Calculated properties

When La2IrZn2 [C2/m] is calculated with r2SCAN meta-GGA, the number of 3d electrons per zinc atom in filled states is 9.9 and the occupied Zn 3d band centre relative to E_F is -7.35 eV. We ran r2SCAN meta-GGA on K2BiWO4(PO4) [Ibca] and found that its number of 5d electrons per tungsten atom in filled states is 3.2, its occupied W 5d band centre relative to the VBM is -3.64 eV, its number of 3p electrons per phosphorus atom in filled states is 1.0, its occupied P 3p band centre relative to the VBM is -4.77 eV, its number of 2p electrons per oxygen atom in filled states is 5.0 and its occupied O 2p band centre relative to the VBM is -2.31 eV. When PdPt2Ag4 [R-3m] is calculated with r2SCAN meta-GGA, the number of 4d electrons per palladium atom in filled states is 9.4, the occupied Pd 4d band centre relative to E_F is -2.28 eV, the number of 5d electrons per platinum atom in filled states is 9.1, the occupied Pt 5d band centre relative to E_F is -2.67 eV, the number of 4d electrons per silver atom in filled states is 9.9 and the occupied Ag 4d band centre relative to E_F is -4.59 eV. We ran r2SCAN+U on PaPuO4 [I41/amd] and found that its number of 6d electrons per protactinium atom in filled states is 1.5, its occupied Pa 6d band centre relative to the VBM is -5.74 eV, its number of 5f electrons per protactinium atom in filled states is 1.5, its occupied Pa 5f band centre relative to the VBM is -4.06 eV, its number of 6d electrons per plutonium atom in filled states is 1.1 and its occupied Pu 6d band centre relative to the VBM is -5.20 eV. When YMg2Pd4Zn [R-3m] is calculated with r2SCAN meta-GGA, the number of 4d electrons per yttrium atom in filled states is 2.1, the occupied Y 4d band centre relative to E_F is -2.74 eV, the number of 4d electrons per palladium atom in filled states is 9.5, the occupied Pd 4d band centre relative to E_F is -3.26 eV, the number of 3d electrons per zinc atom in filled states is 10 and the occupied Zn 3d band centre relative to E_F is -7.28 eV. When RbTaTeO6 [P-31c] is calculated with r2SCAN meta-GGA, the number of 4p electrons per rubidium atom in filled states is 6.0, the occupied Rb 4p band centre relative to the VBM is -7.47 eV, the number of 5d electrons per tantalum atom in filled states is 2.3, the occupied Ta 5d band centre relative to the VBM is -3.16 eV, the number of 5s electrons per tellurium atom in filled states is 0.7 and the occupied Te 5s band centre relative to the VBM is -8.76 eV. We ran r2SCAN meta-GGA on Ho2CuGe6 [Amm2] and found that its number of 5d electrons per holmium atom in filled states is 2.3, its occupied Ho 5d band centre relative to E_F is -3.04 eV, its number of 3d electrons per copper atom in filled states is 9.7, its occupied Cu 3d band centre relative to E_F is -4.49 eV, its number of 4s electrons per germanium atom in filled states is 1.4 and its occupied Ge 4s band centre relative to E_F is -8.89 eV. We ran r2SCAN meta-GGA on NiSiSb [P2_1/c] and found that its number of 3d electrons per nickel atom in filled states is 8.8, its occupied Ni 3d band centre relative to E_F is -2.87 eV, its number of 3p electrons per silicon atom in filled states is 2.7, its occupied Si 3p band centre relative to E_F is -3.83 eV, its number of 5s electrons per antimony atom in filled states is 1.7 and its occupied Sb 5s band centre relative to E_F is -9.56 eV.